Rh-Ni compound RhNi3, film with its surfaces parallel to the (100) planes, thickness ≈ 8 Å, indexed as {0001} in the underlying hexagonal cell, Co substituted for the outermost Ni
functional: DFT-HSE06
calculated band gap: 0.00 eV

AsK2PRb4 (C2/m)
functional: HSEsol
calculated band gap: 0.49 eV

TiFeP (titanium iron phosphide) (P-62m)
functional: PBEsol+DMFT
calculated band gap: 0.00 eV

AsSb2Te2 (C2/m)
functional: r2SCAN+rVV10
calculated band gap: 0.00 eV

Ba3In2As4 (barium indium arsenide) (C2/m), (010) slab, 8.8 Å thick layer
functional: DFT-PBEsol
calculated band gap: 0.40 eV

Pb2SO5 (C2/m)
functional: sX-LDA
calculated band gap: 3.90 eV

TaW2MoN4 (P-6m2)
functional: DFT-HSE06
calculated band gap: 0.00 eV

As2SbSn4 (I-42m), (101) slab, 10.5 Å thick layer
functional: DFT (LDA)
calculated band gap: 0.00 eV

Ca-Bi compound CaBi (P63/mmc), (10-10) slab, 16.8 Å thick layer
functional: DFT-HSE06
calculated band gap: 0.00 eV

Zr2Ga (P63/mmc), (10-10) surface, 12.5 Å film
functional: DFT-HSE06
calculated band gap: 0.00 eV
experimental value: bulk Zr2Ga (C16, I4/mcm): band gap = 0 eV (a metal, no gap)

Co2Ge (dicobalt germanide) (P4/nmm), (001) slab, 5.8 Å thick layer
functional: r2SCAN+rVV10
calculated band gap: 0.00 eV
experimental value: bulk Co2Ge (hexagonal, P63/mmc): band gap = 0 eV (metallic, no gap)

YMoO3 (Pnma), (100) surface, 8.8 Å film
functional: HSE12s
remark: not the ground state
calculated band gap: 1.32 eV

CoSi (cobalt monosilicide) (C2/m)
functional: DFT-r2SCAN
calculated band gap: 0.00 eV

Rb3CrF6 (rubidium chromium fluoride) (Fm-3m)
functional: DD-RSH-CAM
calculated band gap: 11.40 eV

H2Rb2Te (C2/c), (010) slab, 5.9 Å thick layer
functional: DFT-PBEsol
calculated band gap: 2.25 eV

Br4OTaTl (C2)
functional: DFT-HSE06
calculated band gap: 2.15 eV